crystal, case, theory, remark, NQCC C_Q for Ga-71 [MHz], asymmetry parameter η of the electric field gradient tensor
amorphous In-Ga-Zn oxide (In:Ga:Zn = 5:1:6), "Ga atom (neighbours O at 1.82, 1.87 and 1.92 Å; H at 1.62 Å; nearest metal In at 2.96 Å; 1.62 Å from the defect) at an O vacancy holding one H (charge +1; as H on metal; the missing O was bonded to 3 In and 1 Ga; nearest metals Ga at 1.7 Å, In at 2.4 Å, In at 2.4 Å, In at 2.8 Å and Zn at 3.5 Å)", DFT-r2SCAN, such values missed their lab check; a learned potential made the glass, 18.1, 0.76